crystal & symmetry & theory & result \\
\hline
Ba$_{2}$Cu & No. 139 & r2SCAN+rVV10 & lightness (L*) 70; CIE 1976 a* coordinate 7; b* coordinate in CIELAB colour space 4; CIELAB chroma 8 \\
ScIr$_{2}$Si$_{2}$ & No. 139 & r2SCAN & mean atoms-in-molecules (AIM) charge on Sc 1.68 e; mean atoms-in-molecules (AIM) charge on Ir -1.75 e; mean atoms-in-molecules (AIM) charge on Si 0.91 e \\
Al(C$_{4}$O$_{4}$)(OH)·3H$_{2}$O & No. 2 & r2SCAN+rVV10 & stiffness matrix element C$_{45}$ 9.7 GPa; stiffness matrix element C$_{46}$ -0.1 GPa; stiffness matrix element C$_{56}$ 0.2 GPa \\
Sc$_{4}$Ag$_{3}$Ga$_{2}$ & No. 12 & r2SCAN & per-atom electron population of the occupied Sc(3d) states 1.8; occupied Sc 3d band center relative to the Fermi level -1.74 eV; per-atom electron population of the occupied Ag(4d) states 9.7; occupied Ag 4d band center relative to the Fermi level -5.29 eV; per-atom electron population of the occupied Ga(4s) states 1.3; occupied Ga 4s band center relative to the Fermi level -6.52 eV \\
CuNi$_{2}$Se$_{4}$ & No. 65 & r2SCAN & DOS at E$_{F}$ 0.37 per eV per atom \\
ZnCrN2 & I-42d & r2SCAN & lightness (L*) 61; CIE 1976 a* coordinate 2; b* coordinate in CIELAB colour space 5; CIELAB chroma 5 \\
Nb$_{3}$Ni$_{2}$ & No. 139 & r2SCAN & enthalpy of formation -0.1 eV per atom \\
KAgZrTe$_{3}$ & No. 11 & r2SCAN+rVV10 & volume 31 Å^3/atom \\
chalcopyrite CuBSe$_{2}$ & - & r2SCAN & mean atoms-in-molecules (AIM) charge on Cu 0.41 e; mean atoms-in-molecules (AIM) charge on B 0.78 e; mean atoms-in-molecules (AIM) charge on Se -0.59 e \\
Mg$_{14}$CrAl & No. 38 & r2SCAN & DOS at E$_{F}$ 0.38 per eV per atom \\
Ti2Ni9Ga & P4/mmm & r2SCAN & worst-axis ρ$_{0λ}$ 34.5 ×10⁻¹⁶ Ω m²; degree of transport spin polarisation -3 % \\
Ca$_{2}$RhZn$_{3}$Ge$_{4}$ & No. 115 & r2SCAN & real part of the dielectric constant at a wavelength of 633 nm -1.9; imaginary dielectric function ε$_{2}$(633 nm) 11 \\
Li$_{4}$PdP$_{2}$S$_{8}$ & No. 2 & r2SCAN & electron band mass 2.80 m₀ \\
LiGaSnSe$_{4}$ & No. 82 & r2SCAN+rVV10 & ΔE$_{hull}$ 25 meV/atom; cohesive energy per atom 3.46 eV per atom; crystallographic density D$_{x}$ 4.65 g/cm^3; energy of formation including the spin-orbit interaction -0.759 eV per atom \\
A15 Mo$_{3}$Ir & - & r2SCAN & G 118 GPa; Young modulus 313 GPa; lateral contraction ratio ν 0.33; crystallographic density D$_{x}$ 13 g/cm^3; bulk modulus B 299 GPa; universal anisotropy index (5G_V/G$_{R}$ + K$_{V}$/K$_{R}$ − 6) 0.62 \\
Nb2Cr & I4/mmm & r2SCAN & lightness (L*) 83; CIE 1976 a* coordinate -1; b* coordinate in CIELAB colour space 2; CIELAB chroma 2 \\